Computed values

When Sc2NO [C2/m] is calculated with WC, the density of states within about 0.4 eV of the Fermi level is 0.278 states/eV per atom.
We ran AM05 on NbVN₂ [Pmm2, #25] ((1,1) superlattice) and found that its density of states within about 0.4 eV of the Fermi level is 0.191 states/eV per atom.
We ran vdW-DF on NbSnS4 [C2/m] and found that its density of states within about 0.4 eV of the Fermi level is 0.362 states/eV per atom.
We ran PBEsol on Y₆In₃PN₂ [C2/m, #12] and found that its density of states within about 0.4 eV of the Fermi level is 0.492 states/eV per atom, its shear modulus (Hill average) is 42.45 GPa, its Young's modulus (Hill average) is 108.0 GPa, its Poisson's ratio (Hill average) is 0.272, its longitudinal speed of sound in a polycrystal is 4.798 km/s and its transverse speed of sound in a polycrystal is 2.687 km/s.